bond-breaking step that turns adsorbed HfNCl₃ into adsorbed HfNCl₂ plus chlorine adatom on Hf/N-terminated HfN(100) / rev-vdW-DF2 (remark: this method missed its lab check; the program warned about an electronic state) / Ea from the adsorbed reactant 0.62 eV
an interstitial O2 molecule in amorphous In-Zn oxide (In:Zn = 1:5) / DD-PBE0 (remark: a learned potential made the glass; not checked against measurements, and a related check on crystals missed) / standard deviation of the (-1/-2) charge transition level across sites adjacent to voids 0.47 eV
gaseous SnH3(iPr), name: trihydrido(isopropyl)tin / binary-encounter-Bethe (BEB) theory on Hartree-Fock orbitals with an ωB97M-V threshold (remark: not checked against measurements) / σ_ion (total, electron impact, 70 eV) 13.2 Å² / σ_ion (total, electron impact, 100 eV) 12.6 Å² / σ_ion (total, electron impact, 200 eV) 9.62 Å² / σ_ion (total, electron impact, 500 eV) 5.48 Å² / σ_ion (total, electron impact, 1000 eV) 3.28 Å²
gaseous ZrF4, p = 10 Pa, p(N₂) = 100 Pa / unimolecular rate theory on ωB97M-V//PBE0-D3(BJ) (remark: this method missed its lab check on main-group rates; faster routes may be missing) / log10 of an upper bound on the summed rates of all one-step unimolecular decomposition channels in s⁻¹ at 100 °C -74.7 / log10 of an upper bound on the summed rates of all one-step unimolecular decomposition channels in s⁻¹ at 200 °C -54.4 / log10 of an upper bound on the summed rates of all one-step unimolecular decomposition channels in s⁻¹ at 300 °C -41.9 / log10 of an upper bound on the summed rates of all one-step unimolecular decomposition channels in s⁻¹ at 400 °C -33.3
gas-phase dissociation Si(nPr)(OMe)⁺ → Si(nPr) + OCH3⁺ (rearranged) / ωB97M-V//ωB97X-D3(BJ) (remark: not checked against measurements) / 0 K dissociation energy 4.23 eV
phosphosilicate glass with one P to eight Si (modelled as Si32P4O74), one NH3 molecule, at one cell's lowest site, centred 2.26 Å from the nearest atom of the undisturbed glass, closest contact N to Si 2.00 Å / rev-vdW-DF2 on r²SCAN+rVV10 geometries (remark: not checked against measurements; the glass is a bond-switching model) / solution energy (relative to the free gas, negative if bound) -0.76 eV
cubic OsSi (space group Pm3̄m), O interstitial (Oᵢ) / DFT (r2SCAN) (remark: not checked against measurements) / defect formation energy relative to the lowest-energy O site at the Os-rich limit where a native defect becomes spontaneous 1.35 eV / defect formation energy relative to the lowest-energy O site at the Si-rich limit where a native defect becomes spontaneous 2.94 eV / formation energy relative to the most stable O site, at the midpoint of the chemical potential range 2.15 eV
As_Ir in IrAl(110) (Al/Ir-terminated, site depth 4.4 Å) / RPBE on rescaled rev-vdW-DF2 geometries (remark: the same calculation in rev-vdW-DF2 missed its lab check on pure metals) / substitution energy E_sub with AsH₃ gas minus 3/2 H₂ as the As reservoir and solid Ir as the Ir reservoir 3.13 eV
OZn, vacancy-F pair (V(Zn)–F(O)), charge 0, spin 1/2, about C1 symmetry, nucleus: O with 3 Zn at 1.89 Å, 3.53 Å from the atom with the most spin / hybrid DFT (HSE06) / ¹⁷O principal hyperfine coupling constant (smallest in magnitude) 0.07 MHz / principal component of A(¹⁷O) with the second-largest magnitude 0.09 MHz / largest-magnitude principal value of the ¹⁷O hyperfine tensor -9.55 MHz / core-polarisation term of the isotropic ¹⁷O HFCC 2.66 MHz
pristine Ru(0001), reaction RuO4 → RuO4* (between the inhibitors) at a full inhibitor layer of ethanethiol (bound by EtSH → C2H5S* + ½ H2; 6.3 per nm²), 1.57 nm² supercell / optB88-vdW//r²SCAN+rVV10 (remark: not checked against measurements; the adsorbed precursor is ionized, so this holds only at about one per cell; the inhibitors move aside, over an unknown barrier; the top may be a constrained point on the way into the layer) / transition-state energy relative to the adsorbed state 0.81 eV
bare Cu(111) surface, Br atom (in Br3Si; bonded to Si) of reacted SiBr4 (split into Br3Si (on Cu) and Br (on Cu)), areal coverage of 1.14 per square nanometer / r²SCAN on r²SCAN+rVV10 geometries (remark: other products may be lower) / ground-state partial charge on Br from Bader analysis -0.64 e / Br Bader charge (core-hole state, incl. hole charge) -0.02 e / increase in the adsorbate's Bader electron population with the core hole (an overestimate of the charge transfer) 0.67
gaseous WCl5(OMe2)⁺, cation of: pentachloro(dimethyl ether)tungsten / ωB97M-V//ωB97X-D3(BJ) / multiplicity of the electronic ground state 1